DFT results

[HSE06+SOC] H6 Na2 O6 Pt1 in #147, holes (remark: The holes are so heavy that they may hop rather than move in bands, which the calculation assumes): thermoelectric power at 900 K and a carrier density of 1e+18 cm⁻³ = 834 μV/K, thermoelectric power at 900 K and a carrier density of 1e+19 cm⁻³ = 636 μV/K, thermoelectric power at 900 K and a carrier density of 1e+20 cm⁻³ = 438 μV/K, thermoelectric power at 900 K and a carrier density of 1e+21 cm⁻³ = 235 μV/K
[HSE06+SOC] As2 Bi1 O8 Y1 in #119, electrons: thermoelectric power at 900 K and a carrier density of 1e+18 cm⁻³ = -674 μV/K, thermoelectric power at 900 K and a carrier density of 1e+19 cm⁻³ = -476 μV/K, thermoelectric power at 900 K and a carrier density of 1e+20 cm⁻³ = -281 μV/K, thermoelectric power at 900 K and a carrier density of 1e+21 cm⁻³ = -112 μV/K
[HSE06+SOC] Ba1 Cr2 O8 Zn1 in #148, holes: thermoelectric power at 900 K and a carrier density of 1e+18 cm⁻³ = 852 μV/K, thermoelectric power at 900 K and a carrier density of 1e+19 cm⁻³ = 654 μV/K, thermoelectric power at 900 K and a carrier density of 1e+20 cm⁻³ = 455 μV/K, thermoelectric power at 900 K and a carrier density of 1e+21 cm⁻³ = 256 μV/K
[r2SCAN+SOC] CaCuTeF in P4/nmm, holes: thermoelectric power at 900 K and a carrier density of 1e+18 cm⁻³ = 692 μV/K, thermoelectric power at 900 K and a carrier density of 1e+19 cm⁻³ = 494 μV/K, thermoelectric power at 900 K and a carrier density of 1e+20 cm⁻³ = 303 μV/K, thermoelectric power at 900 K and a carrier density of 1e+21 cm⁻³ = 138 μV/K
[HSE06+SOC] Mg1 S1 Se1 Zn1 in #156, electrons: thermoelectric power at 900 K and a carrier density of 1e+18 cm⁻³ = -436 μV/K, thermoelectric power at 900 K and a carrier density of 1e+19 cm⁻³ = -244 μV/K, thermoelectric power at 900 K and a carrier density of 1e+20 cm⁻³ = -90 μV/K
[HSE06+SOC] 3R-Lu2CCl2, electrons: thermoelectric power at 900 K and a carrier density of 1e+18 cm⁻³ = -699 μV/K, thermoelectric power at 900 K and a carrier density of 1e+19 cm⁻³ = -501 μV/K, thermoelectric power at 900 K and a carrier density of 1e+20 cm⁻³ = -303 μV/K, thermoelectric power at 900 K and a carrier density of 1e+21 cm⁻³ = -110 μV/K
[HSE06+SOC] Cs3 H5 Zn1 in #140, electrons: thermoelectric power at 900 K and a carrier density of 1e+18 cm⁻³ = -706 μV/K, thermoelectric power at 900 K and a carrier density of 1e+19 cm⁻³ = -508 μV/K, thermoelectric power at 900 K and a carrier density of 1e+20 cm⁻³ = -312 μV/K, thermoelectric power at 900 K and a carrier density of 1e+21 cm⁻³ = -133 μV/K
[HSE06+SOC] Au3 Nb1 Te4 in #215, holes: thermoelectric power at 900 K and a carrier density of 1e+18 cm⁻³ = 584 μV/K, thermoelectric power at 900 K and a carrier density of 1e+19 cm⁻³ = 389 μV/K, thermoelectric power at 900 K and a carrier density of 1e+20 cm⁻³ = 210 μV/K, thermoelectric power at 900 K and a carrier density of 1e+21 cm⁻³ = 109 μV/K